DFT results

| Formula | Symmetry | Functional | ΔHf [eV/atom] |
|---|---|---|---|
| Pt₂P₂S₃ | C2/c, no. 15 | DFT-r2SCAN | -0.5 |
| Sr₂Hf₂Ta₃Fe₄Sb₅S₂ | I-4m2, no. 119 | DFT-r2SCAN | -0.7 |
| TlBiW₂O₈ | C2/c, no. 15 | r2SCAN+rVV10 | -2.0 |
| FeCrW₂N₄ | P2₁/m, no. 11 | DFT-r2SCAN | -0.5 |
| Ge4Se | Immm | DFT-HSE06 | -0.1 |
| Ra₂BaNiO₄ | P4/nmm, no. 129 | r2SCAN+U | -2.3 |
| Ba₄Zr₂SnTeO₁₂ | R3, no. 146 | DFT-r2SCAN | -2.9 |
| Hf3Al7Si2 | I-4m2 | DFT-r2SCAN | -0.4 |
| LaYTi₂O₅S₂ | P4/nmm, no. 129 | DFT-r2SCAN | -3.2 |
| MgSi7C7 | P3m1 | DFT-PBEsol | -0.2 |
| Nb₃W | Cmme, no. 67 | DFT-r2SCAN | 0.0 |
| InV₃O₈ | P1, no. 1 | r2SCAN+U | -2.2 |
| CaLuTaN₃ | C2/m, no. 12 | DFT-HSE06 | -1.4 |
| Sc₄TiP₅ | P6₃/mmc, no. 194 | DFT-r2SCAN | -1.6 |
| ZnScSe | P4/nmm, no. 129 | DFT-r2SCAN | -1.0 |
| In₂GaAsSe₃ | P3m1, no. 156 | HSE06+D3 | -0.6 |
| CrFe₃Si₄ | Im-3m, no. 229 | DFT-r2SCAN | -0.2 |
| Li₂ZnIn₄Se₄S₂ | P-3m1, no. 164 | r2SCAN+rVV10 | -0.9 |
| BaTaVO6 | P21 | r2SCAN+rVV10 | -3.1 |
| CuCrTe₂ | P-3m1, no. 164 | DFT-r2SCAN | -0.2 |
| ZnInGaGeAs₄ | Pc, no. 7 | DFT-HSE06 | -0.3 |
| Ni₅Al₆O₁₄ | Pmma, no. 51 | DFT-r2SCAN | -2.4 |
| Rb2K3TlCd2Ga2Se8 | P21 | DFT-r2SCAN | -1.1 |
| PbSb2O6-type CaSb2O6 | P-31m | DFT-r2SCAN | -2.1 |